Calculated properties

K2LiVO4 (Cmc2_1) was studied in DFT (r2SCAN), where its density equals 2.69 g/cm³, its energy above competing phases equals 10 meV/atom and its cohesive energy equals 4.85 eV/atom.
Within DFT (r2SCAN), Tm3Pt4 (R-3) is found to have a product of λ and the phonons' mean square energy of 25 meV² and a logarithmic mean energy of the phonons that couple in r2SCAN of 7.2 meV.
Within DFT (r2SCAN), SrCu2Al (P6_3/mmc) (spin-orbit: if heavy) is found to have a phonon-limited resistivity at 300 K along the best direction in r2SCAN, with any correction for spin-orbit coupling of 7.36 μΩ cm, a ratio of the highest to the lowest resistivity by direction in r2SCAN, with any correction for spin-orbit coupling of 7.66, a phonon-limited resistivity at 77 K by Ziman's formula in r2SCAN, with any correction for spin-orbit coupling of 1.73 μΩ cm, a rise of the phonon-limited resistivity with temperature at 300 K in r2SCAN, with any correction for spin-orbit coupling of 0.360 % per K, a Drude lifetime of the electrons at 300 K in r2SCAN, with any correction for spin-orbit coupling of 14.3 fs and a plasma energy in r2SCAN, with any correction for spin-orbit coupling of 5.75 eV.
Within r2SCAN+rVV10, the Cd3Zn5Br16 (001) surface (C2) is found to have a surface energy of 0.25 J/m².
Within DFT (r2SCAN), the Ti2InP (10-10) surface (P6_3/mmc) is found to have a work function of 4.09 eV.
Within hybrid DFT (HSE06), TeSe2 (P-3m1) is found to have a calculated least direct gap of 0.33 eV.
Within DFT (r2SCAN), InCrO3 (R-3) is found to have a magnetic moment of 0.00 μB per atom.
Within DFT (r2SCAN), CdAlSiAs3 (P2_1) is found to have a calculated band gap of 1.58 eV.
CaYSe2 (P4/mmm) was studied in DFT (r2SCAN), where its formation energy equals -2.15 eV per atom.
Measurements on AlN (2H, P63mc) find a thermal conductivity of 2.85 W/(cm K). Measurements on AlN (P63mc) find a thermal conductivity of 260 W/(m K) (ceramic, >99.8% purity). B1 aluminum nitride was studied in hybrid DFT (HSE06), where its lattice thermal conductivity along a at 300 K by the Boltzmann equation in HSE06 equals 80.67 W/(m K), its lattice thermal conductivity along b at 300 K by the Boltzmann equation in HSE06 equals 80.67 W/(m K), its lattice thermal conductivity along c at 300 K by the Boltzmann equation in HSE06 equals 80.67 W/(m K), its free path beyond which half of the heat is carried at 300 K by the Boltzmann equation in HSE06 equals 68.0 nm, its mean lattice thermal conductivity with one isotope of each element at 300 K by the Boltzmann equation in HSE06 equals 80.72 W/(m K) and its share of the heat-carrying phonons' scattering that is by four-phonon collisions at 300 K by the Boltzmann equation in HSE06 equals 5.4 %.
When Sc2S3 (Fddd) is measured, the band gap is 2.8 eV. Within hybrid DFT (HSE06), Sc2S3 (C2/m) is found to have a calculated least direct gap of 1.52 eV.
8H-silicon carbide was studied in G0W0@r2SCAN, with spin-orbit coupling where it matters, at 300 K, where its density-of-states mass of the holes by G0W0 equals 1.76 mₑ.
CaY3O2N2 (P3m1) was studied in DFT (r2SCAN), where its formation energy equals -2.34 eV per atom.
Within hybrid DFT (HSE06), Mg7Ge2Bi2 (P-4m2) is found to have a volume of 25.8 Å³ per atom.
Within DFT (r2SCAN), HfMo (Pm-3m) is found to have a magnetic moment of 0.00 μB per atom.
VMnRuRh (F-43m) was studied in DFT (r2SCAN), where its magnetic moment equals 1.23 μB per atom.